- cadmium(II) iodide, nanosheet, under an in-plane biaxial strain of -2%: WC conduction-band effective mass 0.46 m₀